{"compound": "Ba₃Pt₃Zn", "space_group": "C2/m, monoclinic", "method": "r2SCAN", "average volume per atom [Å^3/atom]": 27.3}
{"compound": "Ag₃Mg₃Pd₂", "space_group": "P6̄2m, hexagonal", "method": "r2SCAN", "small-sphere absorption in water over the 400–700 nm range [μm²/μm³]": 28, "small-sphere absorption in water over the 700–1350 nm range [μm²/μm³]": 1.6}